First-principles data

BPSG with an atomic ratio B:P:Si = 3:2:14 (modeled as Si28B6P4O75), reaction P-O + H2 → P-H + H-O of one molecule with one P-O bond, at one P–O–Si linkage of 163° chosen for a low-energy product, scissile bond 1.57 Å, 4 O around the attacked P, 1 P and 1 Si around the leaving O; r²SCAN+rVV10 (remark: the glass is a bond-switching model; the highest of 2 saddles; the H passes by way of another atom; a higher saddle may lie on the way); transition-state ΔZPE with respect to the free molecule and the bare glass 0.10 eV
Si4O5N2 (amorphous), reaction Si-N + NH3 → Si-NH2 + H-N of one molecule with one Si-N bond, attack at Si bearing 3 O and 1 N, one 1.76 Å bond chosen as representative, leaving N attached to 3 Si with its other bonds 111° and 119° from it; r²SCAN+rVV10 (remark: a learned potential made the glass; a higher saddle may lie on the way); transition-state ΔZPE with respect to the free molecule and the bare glass 0.03 eV
Hf2Si2O5N2 (amorphous), reaction Hf-O + H2O → Hf-OH + H-O of one molecule with one Hf-O bond, at one 1.89 Å bond picked as typical, with the attacked Hf bonded to 3 O and 2 N, and the leaving O to 1 Si and 1 Hf at an angle of 157° to the bond; r²SCAN+rVV10 (remark: a learned potential made the glass; the attacked bond doesn't fully break); transition-state ΔZPE with respect to the free molecule and the bare glass 0.08 eV; zero-point vibrational energy correction to the reaction energy (isolated molecule and bare glass as reactants) 0.09 eV
α-cristobalite SiO2(101) slab terminated by 4.9 single Si–OH groups per nm² of surface, etch step (*O)3HfF + HCl(g) → (*O)2HfClF···*OH (HCl adding across the Hf-O back bond; Hf in place of the reacting Si atom), periodic slab with a lateral area of 1.63 nm²; r²SCAN+rVV10; ZPE correction to the transition-state energy relative to the separated reactants 0.02 eV; ZPE correction to the reaction energy (separated reactants → product) 0.15 eV
ZrO2 (amorphous), reaction Zr-O + H2 → Zr-H + H-O of one molecule with one Zr-O bond, for cleavage of one 2.16 Å bond chosen for its low final-state energy, with attack on Zr bound to 6 O and the leaving O bridging 3 Zr at 101° and 102° to the cleaved bond; r²SCAN+rVV10 (remark: a learned potential made the glass; other bonds change too; the attacked bond doesn't fully break; includes a lasting rearrangement of the glass); transition-state ΔZPE with respect to the free molecule and the bare glass 0.19 eV; zero-point vibrational energy correction to the reaction energy (isolated molecule and bare glass as reactants) 0.26 eV
Al2SiO5 (amorphous), reaction Si-O + NH3 → Si-NH2 + H-O of one molecule with one Si-O bond, one scissile bond (1.57 Å, chosen for a low TS), attacked Si center bound to 4 O, leaving-group O to 1 Si and 1 Al at 147° to the scissile bond; r²SCAN+rVV10 (remark: a learned potential made the glass; other bonds change too; the attacked bond doesn't fully break); transition-state ΔZPE with respect to the free molecule and the bare glass 0.07 eV; zero-point vibrational energy correction to the reaction energy (isolated molecule and bare glass as reactants) 0.12 eV
phosphosilicate glass with one P to eight Si (modelled as Si32P4O74), reaction P-O + HCl → P-Cl + H-O of one molecule with one P-O bond, at one 1.6 Å bond picked for a low transition state, with the attacked P bonded to 4 O, and the leaving O to 2 P at an angle of 133° to the bond; r²SCAN+rVV10 (remark: the glass is a bond-switching model; other bonds change too; the highest of 2 saddles; rough, as the saddle's unstable mode wasn't resolved; a higher saddle may lie on the way); transition-state ΔZPE with respect to the free molecule and the bare glass 0.12 eV
m-HfO2(-111) surface with mixed hydroxylation, 2.3 bridging and 2.3 terminal OH per nm², reaction O-Hf(C5H5)(NMe2)2* + O3 → O-Hf(C5H5)(NMe2)(NMeCH2-OOOH)* (oxidant's insertion; following O-H* + HfCp(NMe2)3 → O-Hf(C5H5)(NMe2)2* + HNMe2; the grafted Hf is bonded to two O of the surface), 1.31 nm² slab cell; r²SCAN+rVV10; zero-point energy correction to the transition-state energy relative to the separated reactants -0.11 eV; zero-point energy correction to the reaction energy from the separated reactants to the product 0.12 eV
amorphous SiOCN with 11 at.% H (Si40O40N18C10H14 model), reaction Si-N + HF → Si-F + H-N of one molecule with one Si-N bond, for a single 1.73 Å bond selected for its low transition-state energy, attacked Si coordinated by 3 O and 1 N, leaving N by 1 H and 2 Si at 116° and 116° to that bond; r²SCAN+rVV10 (remark: the glass is a bond-switching model; the highest of 2 saddles); transition-state ΔZPE with respect to the free molecule and the bare glass 0.11 eV
wurtzite-phase ZnO(0001) ALD starting surface with 5.6 bridging hydroxyls (OH) per nm², reaction O-H* + SiMe3(NMe2) → O-SiMe3* + HNMe2 (first ligand exchange), 1.08 nm² slab cell; r²SCAN+rVV10 (remark: the polar slab has an unscreened field); zero-point energy correction to the transition-state energy relative to the separated reactants -0.01 eV; zero-point energy correction to the reaction energy from the separated reactants to the separated products 0.06 eV
Ta2O5 (amorphous), reaction Ta-O + H2 → Ta-H + H-O of one molecule with one Ta-O bond, at a typical 2.05 Å bond making Ta–O–Ta angles of 108° and 124°, target Ta bonded to 6 O, leaving O to 3 Ta; r²SCAN+rVV10 (remark: a learned potential made the glass; reducing the cations instead may be far more favourable; rough, as the saddle's unstable mode wasn't resolved; the attacked bond doesn't fully break; a higher saddle may lie on the way); transition-state ΔZPE with respect to the free molecule and the bare glass 0.16 eV
Si36N22C28H54 model of a-SiCN:H at 39 at% H, reaction Si-H + HF → Si-F + H2 of one molecule with one Si-H bond, local environment of one 1.5 Å bond selected for an energetically low transition state: target Si linked to 1 H, 2 N and 1 C, outgoing H to 1 Si; r²SCAN+rVV10 (remark: the glass is a bond-switching model; the highest of 2 saddles); transition-state ΔZPE with respect to the free molecule and the bare glass -0.07 eV